First-principles data

According to HSE, Os_Ga in zincblende gallium arsenide (F-43m) (charge 0, spin 1/2, about C3v symmetry, nucleus: As with 1 Os at 2.38 Å and 3 Ga at 2.46 to 2.49 Å, 2.38 Å from the atom with the most spin, mean of 3 alike) (remark: sensitive to the k-mesh; rough, as it's sensitive to the k-mesh; the isotropic part lacks core polarization; in a test radical the isotropic part was over 25% off the all-electron value) has a ⁷⁵As isotropic hfcc of -18.1 MHz and a ⁷⁵As anisotropic hyperfine constant b (A∥ = a + 2b) of -3.57 MHz.